compound	space group	system	theory	remark	result
InGaZnO$_{4}$ quenched into the amorphous state at 270 K ps⁻¹	-	In atom (neighbours O at 2.06, 2.09, 2.11, 2.20 and 2.35 Å; nearest metal Ga at 2.92 Å; 2.33 Å from the defect) at an O vacancy (charge +1; the missing O was bonded to 2 In and 1 Ga; nearest metals Ga at 1.3 Å, In at 2.3 Å, In at 3.0 Å, Zn at 3.1 Å and Zn at 3.6 Å)	r2SCAN	not checked against measurements; a learned potential made the glass; it may ionize in a larger cell; this method's Ga and In couplings were 30 to 70% too small in two measured radicals; the isotropic part lacks core polarization; this form is never the stable one in HSE06	isotropic hyperfine constant A$_{iso}$ of ¹¹⁵In 363 MHz; principal ¹¹⁵In hyperfine coupling constant of least magnitude 351 MHz; principal hyperfine parameter A$_{ii}$ of ¹¹⁵In (second largest in magnitude) 352 MHz; principal value of A(¹¹⁵In) with the largest magnitude 388 MHz
amorphous SiO2 with 4.1 OH per nm²	-	reaction O-H* + Ru(EtCp)2 → O-Ru(EtCp)* + EtCpH (Ru(EtCp)2 = bis(ethylcyclopentadienyl)ruthenium) at a full inhibitor layer of acetic acid (bound by AcOH + OH* → C2H3O2* + H2O; 3.4 per nm²), less one molecule per cell,, 1.45 nm² cell, gas at 10 Pa	transition-state theory on rev-vdW-DF2//r2SCAN+rVV10	not checked against measurements; one patch of a glass that a learned potential made; the slab has a lower form; with estimated vibrations	log10(net TOF / s⁻¹) at 150 °C, without competing reactions -19.3; log10(net TOF / s⁻¹) at 250 °C, without competing reactions -16.0; log10(net TOF / s⁻¹) at 350 °C, without competing reactions -13.9
layer of adsorbed C5H5 on a Ru(10-11) slab	-	0.93 nm² cell	RPBE//rev-vdW-DF2	not checked against measurements; a forced packing, past saturation	adlayer formation energy per adsorbate at 4.3/nm², with gaseous CH$_{4}$ and H$_{2}$ as reference states 6.74 eV
a free-standing (001) film of 6 cation layers cut from monoclinic (P21/c) HfO2	-	with 2 × (O added as a peroxide) on each face per 26 Å² cell	HSE06 on r2SCAN+rVV10 geometries	not checked against measurements	specific surface energy (mean of both faces, relative to the crystal and free O2 at 0 K) 2.17 J/m^2; ΔE vs. bulk m-phase (P21/c) and free O$_{2}$ at 0 K 594.3 meV per cation; oxygen adsorption energy E$_{ads}$ per adatom in the peroxo configuration, with respect to the clean film and O$_{2}$ (exothermic if negative) 0.456 eV; unsigned vacuum potential jump ΔV$_{vac}$ between opposite faces 0.00 eV; shift in bulk-based ionization potential from the bare-slab value (averaged over both surfaces) 1.21 eV
c-elemental silicon	-	(H$_\text{i}$ + Au$_\text{Si}$) complex, charge 0, spin 1, about Cs symmetry, nucleus: Si with 3 Si at 2.33 to 2.35 Å and 1 Au at 2.36 Å, 2.36 Å from the atom with the most spin	DD-PBE0 on HSE06 geometries	the ground state is unsure; the isotropic part lacks core polarization	²⁹Si isotropic hyperfine coupling constant -10.5 MHz; anisotropic ²⁹Si hyperfine constant b (A∥ = a + 2b) -5.45 MHz
cubic molybdenum	Im-3m, no. 229	unsupported 1.1-nm-thick nanosheet with (100) faces, made, 7 atomic layers, with 10.1 Cl atoms/nm² adsorbed in an ordered layer on the top face	r2SCAN	not checked against measurements; the adsorbed atoms are so close that they probably repel and overlap; for the clean film: magnetic here, unlike the bulk, perhaps spuriously	surface binding energy per adsorbed Cl atom with respect to ½ Cl$_{2}$ (negative if favourable, not ZPE-corrected) -2.94 eV
diamond-cubic germanium	Fd-3m, no. 227	(H$_\text{i}$ + Si$_\text{Ge}$) complex, at the measured lattice, charge -1, C3v symmetry, local vibrational mode: the 3rd highest of 3, 2-fold degenerate	PBEsol	the cell may be too small	harmonic frequency calculated in the 64-atom host supercell with one k-point 397 cm-1